LaSeS (P4/nmm) by r²SCAN -> absorptive part of the interband relative permittivity at 0.5 eV 1.2, absorptive part of the interband relative permittivity at 0.75 eV 0.35, absorptive part of the interband relative permittivity at 1 eV 0.18, absorptive part of the interband relative permittivity at 1.25 eV 0.13, absorptive part of the interband relative permittivity at 1.5 eV 0.17, absorptive part of the interband relative permittivity at 2 eV 0.61